r²SCAN+rVV10 run on La₂KRbS₄ (space group Pnma), (110) surface finished: surface energy = 0.7 J/m2
r2SCAN run on CuCo₂Fe₉ (space group P4/mmm), (106) surface finished: surface energy = 2.5 J/m2
r2SCAN run on Pt₁₇Ge₉ (space group Cm), (110) surface finished: surface energy = 1.1 J/m2
r²SCAN+rVV10 run on H₂SiCO (space group P4/m), (120) surface finished: surface energy = 0.1 J/m2
r²SCAN+rVV10 run on Al5As3S3 (space group Pna21), (100) surface finished: surface energy = 0.8 J/m2
r2SCAN run on U₂CN₂ (space group P3̄m1), (011̄1) surface finished: surface energy = 1.2 J/m2
r2SCAN run on Nb₄PbNa₃O₁₂ (space group Im3̄), (301) surface finished: surface energy = 1.2 J/m2
r2SCAN run on Sn₂Bi₂S₅ (space group Pnma), (201) surface (remark: may be polar) finished: surface energy = 0.2 J/m2
r²SCAN+rVV10 run on Sc₈K₇SbSe₁₈ (space group C2/m), (301̄) surface finished: surface energy = 0.4 J/m2
r2SCAN run on NiHf₂ (space group I4/mcm), (100) surface, nonmagnetic calculation finished: surface energy = 2.1 J/m2
RPBE run on Bi4Sb3Te (space group Pm), (10-1) surface finished: surface energy = 0.1 J/m2
r²SCAN+rVV10 run on ZnCs₄Se₃ (space group P2₁3), (211) surface finished: surface energy = 0.3 J/m2
r2SCAN run on TiSc₂O₅ (space group Pnma), (101) surface finished: surface energy = 1.0 J/m2
r2SCAN run on AlCo₃Zr₂ (space group P6₃/mmc), (112̄2) surface finished: surface energy = 2.2 J/m2
r²SCAN+rVV10 run on RuGa₂KO₆ (space group Cmcm), (001) surface finished: surface energy = 0.4 J/m2
r2SCAN run on Fe₂LuP₂ (space group I4/mmm), (105) surface, nonmagnetic calculation finished: surface energy = 1.8 J/m2
r2SCAN run on NbBaF₇ (space group Pa3̄), (100) surface finished: surface energy = 0.5 J/m2
r2SCAN run on InHfRh₂ (space group I4/mmm), (110) surface finished: surface energy = 2.1 J/m2
r²SCAN+rVV10 run on InAsS₄ (space group I4̄), (001) surface finished: surface energy = 0.4 J/m2
r²SCAN+rVV10 run on SnPbK₂I₂Cl₄ (space group P2₁/c), (112̄) surface (remark: perhaps lowered by a distortion) finished: surface energy = 0.2 J/m2
r²SCAN+rVV10 run on NbIn₁₄Te₁₄ (space group P1̄), (101̄) surface (remark: perhaps lowered by a distortion) finished: surface energy = 0.4 J/m2
r²SCAN+rVV10 run on Ga₄CuAs₃Te₂ (space group I4̄m2), (001) surface (remark: may be polar) finished: surface energy = 1.2 J/m2
PBEsol run on Ga₄ZnBeIr₆ (space group P4mm), (106) surface finished: surface energy = 2.0 J/m2
r2SCAN run on Cd₄TeSe₃ (space group I4̄2m), (110) surface finished: surface energy = 0.3 J/m2